{"compound": "cubic PtAl2", "space_group": "Fm-3m", "system": "CaF2 prototype, tensile axis ∥ [111], constant hydrostatic P = 8 GPa, other σij relaxed, σ = ε = 0 under pressure alone", "method": "RPBE", "σ_true (tension, ε = 1%) [GPa]": 1.22, "σ_true (tension, ε = 2.5%) [GPa]": 2.84, "σ_true (tension, ε = 5%) [GPa]": 5.61, "σ_true (tension, ε = 7.5%) [GPa]": 8.05}
{"compound": "Mo", "space_group": "Im-3m", "system": "ordered alloy with Te substituting for 1 of 16 Mo atoms, neutral Mo15Te supercell, space group Pm-3m, uniaxial tension along [100], transverse stresses relaxed", "method": "RPBE", "σ_true (tension, ε = 15%) [GPa]": 19.4}
{"compound": "orthorhombic P", "space_group": "Cmce", "system": "black phosphorus structure, a < c < b, uniaxial tension along [001], other stresses relaxed", "method": "r2SCAN+rVV10", "σ_true (tension, ε = 30%) [GPa]": 8.44, "σ_true (tension, ε = 32.5%) [GPa]": 8.22}
{"compound": "tetragonal W5Si3", "space_group": "I4/mcm", "system": "W5Si3-type, uniaxial tension along [001], other stress components relaxed", "method": "RPBE", "σ_true (tension, ε = 1%) [GPa]": 2.99, "σ_true (tension, ε = 2.5%) [GPa]": 6.66, "σ_true (tension, ε = 5%) [GPa]": 11.7}
{"compound": "NiAl3", "space_group": "Pnma", "system": "cementite-type structure, axes c < a < b, in tension along [001], other stresses relaxed", "method": "DFT-PBEsol", "σ_true (tension, ε = 1%) [GPa]": 1.42, "σ_true (tension, ε = 2.5%) [GPa]": 3.22, "σ_true (tension, ε = 5%) [GPa]": 6.05, "σ_true (tension, ε = 7.5%) [GPa]": 8.20, "σ_true (tension, ε = 10%) [GPa]": 8.88, "σ_true (tension, ε = 12.5%) [GPa]": 9.59}
{"compound": "Pt2Si", "space_group": "I4/mmm", "system": "in tension along [100], other stresses relaxed", "method": "DFT-r2SCAN", "σ_true (tension, ε = 1%) [GPa]": 1.55, "σ_true (tension, ε = 2.5%) [GPa]": 3.94, "σ_true (tension, ε = 5%) [GPa]": 7.65, "σ_true (tension, ε = 7.5%) [GPa]": 11.5, "σ_true (tension, ε = 8.8%) [GPa]": 13.2, "σ_true (tension, ε = 9.4%) [GPa]": 13.9}
{"compound": "cubic BeTe", "space_group": "F-43m", "system": "[110] tensile deformation with full transverse and shear relaxation", "method": "DFT-r2SCAN", "σ_true (tension, ε = 30%) [GPa]": 11.5, "σ_true (tension, ε = 32.5%) [GPa]": 11.2}
{"compound": "W", "space_group": "Im-3m", "system": "ordered alloy with Be substituting for 1 of 16 W atoms, neutral W15Be supercell, space group Pm-3m, uniaxial tension along [100], transverse stresses relaxed", "method": "RPBE", "σ_true (tension, ε = 1%) [GPa]": 3.40, "σ_true (tension, ε = 2.5%) [GPa]": 8.03, "σ_true (tension, ε = 5%) [GPa]": 14.7, "σ_true (tension, ε = 7.5%) [GPa]": 19.4, "σ_true (tension, ε = 10%) [GPa]": 22.0, "σ_true (tension, ε = 12.5%) [GPa]": 22.9}